[HSE06 on r2SCAN geometries] amorphous In-Ga-Zn oxide (In:Ga:Zn = 3:2:1), In atom (bonded to 4 O; to 5 O without the defect; 2.46 Å from the defect) at an O vacancy (charge +2; the missing O was bonded to 4 In; nearest metals In at 2.3 Å, In at 2.5 Å, In at 2.6 Å, In at 2.9 Å and In at 3.2 Å) (remark: such values missed their lab check, which had only other elements; a learned potential made the glass): ¹¹⁵In quadrupolar coupling constant C_Q = -290 MHz
[HSE06 on r2SCAN geometries] amorphous oxide with a metal composition of In:Ga:Zn = 3:1:1, In atom (bonded to 5 O; to 6 O without the defect; 2.63 Å from the defect) at an O vacancy holding one H (charge -1; as H on metal; the missing O was bonded to 4 In; nearest metals In at 2.1 Å, In at 2.1 Å, In at 2.5 Å, In at 2.6 Å and In at 2.8 Å) (remark: such values missed their lab check, which had only other elements; a learned potential made the glass; it may ionize in a larger cell; metals trap two of the electrons, and in HSE06 such forms are almost never as stable as charge +1): ¹¹⁵In quadrupolar coupling constant C_Q = 238 MHz
[LAK on r2SCAN geometries] amorphous oxide with a metal composition of In:Ga:Zn = 1:2:1, In atom (bonded to 5 O; 3.96 Å from the defect) at interstitial H (charge +1; as a hydroxyl; nearest metals Ga at 2.5 Å, Ga at 2.5 Å, Zn at 2.9 Å, In at 3.0 Å and In at 4.0 Å) (remark: such values missed their lab check, which had only other elements; a learned potential made the glass; includes a lasting rearrangement of the glass; the sign means little, as η is near 1): ¹¹⁵In quadrupolar coupling constant C_Q = -147 MHz
[DFT-r2SCAN] amorphous InZnO_x (In/Zn = 1/2), In atom (neighbours O at 2.05, 2.13, 2.14, 2.17 and 2.26 Å; nearest metal Zn at 3.18 Å; 2.47 Å from the defect) at interstitial H (charge +1; as a hydroxyl; nearest metals In at 2.5 Å, In at 2.5 Å, In at 2.6 Å, In at 2.7 Å and In at 3.5 Å) (remark: such values missed their lab check, which had only other elements; a learned potential made the glass; includes a lasting rearrangement of the glass): ¹¹⁵In quadrupolar coupling constant C_Q = 122 MHz, asymmetry ηQ of the quadrupole coupling tensor = 0.76
[DFT-r2SCAN] amorphous oxide with a metal composition of In:Ga:Zn = 2:1:3, In atom (bonded to 5 O; 3.37 Å from the defect) at interstitial H (charge +1; as a hydroxyl; nearest metals Zn at 2.3 Å, Zn at 2.5 Å, Zn at 2.5 Å, Zn at 2.6 Å and Ga at 2.8 Å) (remark: such values missed their lab check, which had only other elements; a learned potential made the glass): ¹¹⁵In quadrupolar coupling constant C_Q = 229 MHz, asymmetry ηQ of the quadrupole coupling tensor = 0.74
[DFT-r2SCAN] amorphous InGaO_x (In/Ga = 3/1), In atom (with a share of the trapped electrons; neighbours O at 2.23, 2.27, 2.32, 2.35 and 2.39 Å; nearest metal In at 2.86 Å; 1.78 Å from the defect) at an O vacancy with one H 3.2 Å away (charge -1; as H on metal; the missing O was bonded to 4 In; the metals nearest to the vacant site are In at 1.8 Å, In at 1.8 Å, In at 2.4 Å, In at 3.8 Å and In at 3.8 Å) (remark: such values missed their lab check, which had only other elements; a learned potential made the glass; metals trap two of the electrons, and in HSE06 such forms are almost never as stable as charge +1): ¹¹⁵In quadrupolar coupling constant C_Q = -154 MHz, asymmetry ηQ of the quadrupole coupling tensor = 0.77
[LAK on r2SCAN geometries] amorphous InGaO_x (In/Ga = 2/1), In atom (bonded to 6 O; 3.56 Å from the defect) at an O vacancy holding one H (charge -1; as H on metal; the missing O was bonded to 1 In and 2 Ga; nearest metals In at 1.7 Å, Ga at 1.9 Å, Ga at 2.4 Å, In at 3.2 Å and Ga at 3.4 Å) (remark: such values missed their lab check, which had only other elements; a learned potential made the glass; it may ionize in a larger cell; metals trap two of the electrons, and in HSE06 such forms are almost never as stable as charge +1): ¹¹⁵In quadrupolar coupling constant C_Q = 146 MHz
[HSE06 on r2SCAN geometries] amorphous In-Ga-Zn oxide (In:Ga:Zn = 5:1:3), In atom (bonded to 5 O; to 6 O without the defect; 2.93 Å from the defect) at interstitial H (charge -1; as H on metal; nearest metals In at 1.8 Å, In at 2.0 Å, Zn at 2.5 Å, Zn at 2.7 Å and In at 2.9 Å) (remark: such values missed their lab check, which had only other elements; a learned potential made the glass; usually not the lowest form at this charge): ¹¹⁵In quadrupolar coupling constant C_Q = -280 MHz